DFT results

monoclinic C2NTi8 in C2/m, #12, (001) slab, 9.0-Å-thick slab
functional: PBEsol+DMFT
calculated band gap: 0.00 eV

orthorhombic Ag2S3Si in Cmc2_1, #36
functional: LMBJ
calculated band gap: 2.33 eV

tetragonal AlGe2Ni2Ta in I4mm, #107
functional: HSE06
calculated band gap: 0.00 eV

monoclinic CuHg2Mg15Rh3 in C2/m, #12
functional: LDA
calculated band gap: 0.00 eV

rhombohedral HfSe6TaZr in R3, #146, 2D sheet, 1 monolayer
functional: rev-vdW-DF2
calculated band gap: 0.00 eV

tetragonal Ba8Ca in I4/mmm, #139, (100) slab, 12.8-Å-thick slab
functional: HSE12s
calculated band gap: 0.00 eV

orthorhombic AlIr2Mg2 in Immm, #71, (100) slab, 7.8-Å-thick slab
functional: HSE06
calculated band gap: 0.00 eV

LaPd4In2 in I4/mmm, (101) surface, 4.4 Å film
functional: OFR2
calculated band gap: 0.00 eV

Sc4SbTe4 in C2/m
functional: LDA
calculated band gap: 0.00 eV

tetragonal ordered Ta0.5Nb2.5W in I4/mmm, #139, (100) slab, 9.1-Å-thick slab
functional: r²SCAN
calculated band gap: 0.00 eV

orthorhombic ordered Cd0.75Hg0.25S0.5Se0.25Te0.25 in Amm2, #38
functional: PBEsol
calculated band gap: 0.00 eV

tetragonal AsNpS in P4/nmm, #129, (100) slab, 5.7-Å-thick slab
functional: PBEsol
calculated band gap: 0.00 eV

tetragonal AuI2Rb3 in I4/mmm, #139
functional: WC
calculated band gap: 3.06 eV

hexagonal C2GeNb4Sb in P-6m2, #187
functional: PBEsol
calculated band gap: 0.00 eV

Pb5CdS6 in C2/m, (010) surface, 6.2 Å film
functional: HSE06
calculated band gap: 0.23 eV

orthorhombic In3NP2 in Imm2, #44, (100) slab, 7.9-Å-thick slab
functional: r²SCAN
calculated band gap: 1.21 eV